Calculated properties

compound & space group & case & theory & remark & result \\
\hline
Pt$_2$S$_2$Se$_4$Ti & P-3m1 & neutral antisite Se on the S sublattice, 36-atom cell & HSE06+D3(BJ) & - & density of states within about 0.4 eV of the Fermi level 0.176 states/eV per atom \\
nickel aluminate & I4$_1$/amd & C substituting for O, 1 in 16 & DFT-PBEsol & - & density of states within about 0.4 eV of the Fermi level 0.315 states/eV per atom; spin polarisation near the Fermi level -65.93 %; net spin moment of the cell 5.917 μB; largest spin moment on one atom 1.538 μB \\
CaSb$_4$V$_3$ & Fmmm & W substituting for vanadium (site 1 of 2), 1 in 12 & WC & - & density of states within about 0.4 eV of the Fermi level 0.816 states/eV per atom \\
AuBa$_6$Pt$_2$ & P-31m & - & DFT-HSE06 & - & density of states within about 0.4 eV of the Fermi level 0.590 states/eV per atom \\
Al$_3$Ir & P6$_3$/mmc & Cd substituting for Ir, 25% Cd & MVS & doubtful: the cells may differ in a second way, such as a distortion that only some of them made, so their differences needn't come from the stated change & density of states within about 0.4 eV of the Fermi level 0.207 states/eV per atom \\
Mo3Pt2Cu3 & P-4m2 & - & vdW-DF3-opt1 & - & density of states within about 0.4 eV of the Fermi level 0.668 states/eV per atom \\
Ba$_8$CuPd$_3$ & R-3m & In substituting for Pd, 1 in 6 & rev-vdW-DF2 & - & density of states within about 0.4 eV of the Fermi level 0.886 states/eV per atom \\
Al$_2$Pd$_7$Sr$_3$ & R-3m & - & DFT-HSE06 & - & density of states within about 0.4 eV of the Fermi level 0.313 states/eV per atom \\